HfZrSn2Se8 (P-1) by r2SCAN+D3(BJ) → bulk elastic modulus 31 GPa
Hf2ZrRhAu2Al3 (Amm2) by MACE-MPA-0 (machine-learned potential) → bulk elastic modulus 141 GPa
Cs2SnCl4Br2 (I4/mmm) by PET-MAD-S 1.6 (machine-learned potential) → bulk elastic modulus 12 GPa
TiFe2Rh (F-43m) by DFT-PBEsol → bulk elastic modulus 213 GPa
Sr2RhAgN (P4/mmm) by DFT-HSE06 → bulk elastic modulus 66 GPa
W4Te5S3 (Cm) by rVV10 → bulk elastic modulus 44 GPa
Ca2ScAgTe4 (P2/m) by DFT-HSE06 → bulk elastic modulus 47 GPa
Y2Sc2In2O (I4/mmm) by MACE-MPA-0 (machine-learned potential) → bulk elastic modulus 64 GPa